{"compound": "Ge2BiSbTe5", "space_group": "No. 160", "method": "optB88-vdW", "remark": "doubtful: it includes the strain energy of another functional's geometry", "formation energy [eV atom⁻¹]": -0.14}
{"compound": "CdSn3O4", "space_group": "Pmm2", "method": "r2SCAN+D3(BJ)", "remark": "doubtful", "density of states N(E) averaged over approximately EF ± 0.2 eV [states/eV per atom]": 0.044}